Simulation summary

- monoclinic CuNb2O6 (space group #14): r2SCAN+U largest local moment 0.74 μ_B, μ_0M_s 0.00 T, energy advantage of parallel spin alignment over the best alternative arrangement -2 meV per magnetic atom
- Zn4In2As3I5 (space group Pmm2): r2SCAN (remark: or more) hole effective mass in the heaviest direction 50 m_e
- Ti3MoC3 (space group #63): r2SCAN density 5.81 g/cm³, formation energy with respect to competing phases 79 meV per atom, cohesive energy per atom 6.83 eV atom⁻¹, N(EF) 0.28 per eV per atom
- PdO (space group P42/mmc), temperature: 300: Boltzmann equation in PET-MAD, on a structure that the potential relaxed and DFT didn't coherence fraction κC/κL at 300 K (MLIP, BTE) 0.16 %, relative contribution of four-phonon processes to the scattering of heat-carrying modes at 300 K, from the Boltzmann transport equation with a machine-learned potential 9.2 %, Λ at κ_cum/κL = 0.5 (MLP-based phonon BTE, 300 K) 112.4 nm, a-axis lattice thermal conductivity at 300 K (BTE, machine-learned potential) 69.08 W/mK, κL along b at 300 K (BTE, MLIP) 69.08 W/mK, phonon thermal conductivity along the c axis at 300 K from the BTE with an ML potential 79.39 W/mK
- LiOsPt (space group #156): r2SCAN volume per atom 13.9 Å³ per atom
- Nb2GaC MAX phase: r2SCAN modulus of rigidity (G) 112 GPa, modulus of elasticity 280 GPa
- Zn2O(TeO3) (space group P213): HSE06 magnetic moment per atom 0.00 μB/atom
- Ba2Ta5Nb10O32 (space group #146): r2SCAN enthalpy of formation -2.96 eV atom⁻¹
- CoPt3 (space group Cmmm): r2SCAN modulus of rigidity (G) 99 GPa, modulus of elasticity 262 GPa
- CaYbSi (space group F-43m), (110) surface: r2SCAN+rVV10 vacuum work function 2.89 eV
- L12 Cu3Ag: r2SCAN λ⟨ω²⟩ 46 meV², logarithmic average phonon frequency ω_log in r2SCAN, including any spin-orbit correction 15.0 meV
- AlBP2 (space group I-42d), carriers: electrons: a thermal average over PBEsol's bands (fitted to HSE06's) n-type conductivity effective mass from HSE06 bands 0.340 m_e
- Cu3Au3Ta2Se8 (space group #160): perturbation theory (r2SCAN) high-frequency dielectric constant used as input to AMSET 5.5
- Cu3Ag3Sn4Si6P12 (space group #5): HSE06 magnetic moment per atom 0.00 μB/atom
- TiIn3 (space group I4/mmm): r2SCAN modulus of rigidity (G) 47 GPa, modulus of elasticity 118 GPa
- Cs2SnBr2F2 (space group Pnma), (111) surface: r2SCAN surface formation energy 0.16 J m-2
- zinc-blende MgTe: r2SCAN modulus of rigidity (G) 14 GPa, modulus of elasticity 37 GPa
- Pt5Se4 (space group P21/c): r2SCAN bulk modulus K 144 GPa
- α-AlF3 (space group #167), temperature: 300: PBEsol κ_lat,c (300 K, BTE, PBEsol) 19.73 W/mK; vs expt.: AlF3 (phase not stated): thermal conductivity 0.31 W/(m K) (cross-plane, 0.194-0.544 um film on sapphire)
- AgCuCo2O4 (space group R-3m): Meep, on r2SCAN+U with the gap of HSE06 WGP ER (λ = 248 nm) 49.6 dB, wire-grid transmittance T at λ = 248 nm 40 %
- Nb6Mo3PtIn2 (space group #131): r2SCAN modulus of rigidity (G) 61 GPa, modulus of elasticity 166 GPa
- Fe2Al3Te2 (space group #10): r2SCAN modulus of rigidity (G) 20 GPa, modulus of elasticity 49 GPa
- NaSi2P3 (space group #36), temperature: 300: HSE06 c-axis lattice thermal conductivity at 300 K from the Boltzmann transport equation with HSE06 4.73 W/mK
- Sm3RhO7 (space group #63): HSE06 (remark: 4f levels left out) computed direct gap Eg^dir 1.20 eV
- Cs2Bi2V2WO12 (space group #15): r2SCAN enthalpy of formation -2.19 eV atom⁻¹
- tetragonal LiBO2: TASK computed difference between the minimum direct gap and the fundamental gap with the TASK functional 0.14 eV
- LiSiAsO5 (space group P-1): HSE06 computed direct gap Eg^dir 5.90 eV
- Lu2SnS5 (space group #44): r2SCAN volume per atom 25.0 Å³ per atom
- Sn2Se3 (space group #62), temperature: 300: derived from AMSET without the carriers' screening of phonons (r2SCAN's bands fitted to HSE06's, with spin-orbit coupling), and from the phonons' Boltzmann equation (r2SCAN+rVV10) ZT_max (n-type, T = 600 K, κph scaled from 300 K) 0.98
- ordered Ga1.2Al0.8O3 (space group #12): r2SCAN density 5.07 g/cm³, formation energy with respect to competing phases 16 meV per atom, cohesive energy per atom 5.52 eV atom⁻¹
- ordered BeSe0.8S0.2 (space group #82): r2SCAN+rVV10 enthalpy of formation -1.00 eV atom⁻¹
- Pt2ThSe4 (space group C2/m): Meep, on r2SCAN+rVV10 with the gap of HSE06 WGP ER (λ = 248 nm) 35.4 dB, wire-grid transmittance T at λ = 248 nm 44 %